We ran PBEsol on r²SCAN geometries on an extra Co atom in amorphous GeS2 (mean over cells' lowest sites) (remark: not checked against measurements; a learned potential made the glass; the guest binds to a flaw of the glass in some cells; this method may prefer other sites) and found that its (−/0) CTL above the VBM is 1.13 eV.

We ran HSE06-D3(BJ) on r²SCAN+rVV10 geometries on graphene (free-standing) with a six-atom, single-ring vacancy, plus one C atom (at the landing position) and found that its total spin magnetic moment is 2 μB, its maximum magnitude of an atomic moment opposed to the main moment, PAW-sphere integrated is 0.57 μB and its largest absolute atomic moment inside the PAW augmentation sphere is 0.80 μB.

We ran r²SCAN+rVV10 on the reaction O-H* + Al(iPr)3 → O-Al(iPr)2* + C3H8 (first ligand exchange) on hydroxylated α-Al₂O₃(0001) with 15.3 bridging OH per nm² (1.37 nm² surface cell) and found that its newly formed Al–O bond distance in the final state is 1.89 angstrom.

We ran ωB97X-D3(BJ) on an intermediate of the gas-phase ligand exchange Mo(CH2CHCH2)Cp(CO)2 + AlH(CH3)2 → MoHCp(CO)2 + Al(CH2CHCH2)(CH3)2 (singlet, with both the old and the new bonds) and found that its S_rel (298 K, 1 bar, separated reactants as zero) is -182.6 J/(mol K), its d(Mo–Al) of the additional bond between the reactants is 3.27 angstrom, its MBO(Mo–Al) for the additional bond between reactants 1 and 2 is 0.17 and its Hirshfeld partial charge summed over the first reactant's atoms is 0.15 e.

When the point defect Cr_Al in Y₃Al₅O₁₂ garnet (lattice site of multiplicity 16 and Wyckoff letter a, bonded to 6 O, bond lengths averaging 1.92 Å) is calculated with r²SCAN with HSE06 band edges (remark: the carriers may be the host's own; a charge may not be stable; this method missed its lab check), the lowest stable net charge is -1 e.

We ran RPBE//rev-vdW-DF2 on Si₂H₆ adsorbed on Si-terminated NbSi₂(101̄2) with 13.7 × 10¹⁴ atoms/cm² of predeposited Si (1.53 nm² surface supercell) (remark: the same calculation in rev-vdW-DF2 missed its lab check on clean surfaces; the layer has a lower arrangement that the search missed) and found that its energy of adsorption (negative = exothermic) is 0.28 eV.

We ran HSE06 on Zn on Al's site near the interface of amorphous Al2O3 on amorphous InGa3Zn2O8 (0.2 Å into the amorphous InGa3Zn2O8 from interface 1, at a site bonded to 5 O) (remark: one site in one model; involves a charge at which the stack's own anions bond to each other; this method missed its lab check; includes rebonding) and found that its mass-weighted displacement ΔQ between charge states +1 and -1 is 10.4 amu^½ Å.

We ran HSE06 on r²SCAN geometries on an extra Ni atom in amorphous HfAl2O5 (charge +3, Fermi level at mid-gap, mean over cells' lowest sites) (remark: not checked against measurements; a learned potential made the glass; the glass settled further in some cells) and found that its formation energy with μ_Ni set to the energy of an isolated Ni atom is -1.29 eV.

When CH₃CHCHC* on the Si-terminated hexagonal MoSi₂(101̄1) surface is calculated with RPBE//rev-vdW-DF2 (remark: the same calculation in rev-vdW-DF2 missed its lab check), the ΔE_f [CH₄(g)/H₂(g) reference] is 4.93 eV.

When a Zn atom (neighbours O at 1.91, 2.00 and 2.09 Å; nearest metal Zn at 2.61 Å; 2.27 Å from the defect) at an O vacancy holding one H (charge 0; as H on metal; the missing O was bonded to 1 Ga and 3 Zn; nearest metals Ga at 2.0 Å, Zn at 2.0 Å, Zn at 2.3 Å, Zn at 2.4 Å and Ga at 3.6 Å) in amorphous GaZnO_x (Ga/Zn = 1/2) is calculated with LAK on r²SCAN geometries (remark: a learned potential made the glass; this form is never the stable one in HSE06), the spin-up minus spin-down s-electron count in the atomic PAW sphere is 0.071 electrons, the p contribution to the atom's net spin in its projector augmented-wave (PAW) sphere is 0.068 electrons and the d contribution to the atomic spin moment inside the PAW sphere is 0.008 electrons.

We ran HSE06 ΔSCF on r²SCAN+rVV10 geometries on an N atom (bonded to 2 C and Si) of intact adsorbed SiMe2(NMe2)2 on clean (111)-oriented Cu₂O surface (θ = 0.81 nm⁻²) (remark: not checked against measurements; another termination may be more stable; the surface is metastable, as it has a lower form) and found that its N 1s core-electron binding energy shift (ΔCEBE) from N with 2 C and one Si as bonded neighbors in an isolated Me2Si(NMe2)2 molecule is 0.39 eV.

When a shorted capacitor of polar (Pca21) Hf0.5Zr0.5O2 (001) between RuAl(110) electrodes (8 cation planes thick, ordered alloy, CsCl-type RuAl strained to fit the film, abrupt single-domain model, polarization counted from cubic fluorite, with 1/2 O removed for each outermost cation at its top interface, polarized away from the top interface, at the interface that the polarization points toward) is calculated with r²SCAN+rVV10 (remark: not checked against measurements; the film reconstructed here), the number of contacts from film Zr to electrode Al, normalized by interface area is 6.3 per nm², the length of the shortest contact between zirconium in the film and aluminum in the electrode is 2.82 angstrom, the interatomic distance averaged over Zr(film)···Al(electrode) contacts is 3.03 angstrom, the number of contacts from film Hf to electrode Al, normalized by interface area is 6.3 per nm², the length of the shortest contact between hafnium in the film and aluminum in the electrode is 2.84 angstrom and the interatomic distance averaged over Hf(film)···Al(electrode) contacts is 3.19 angstrom.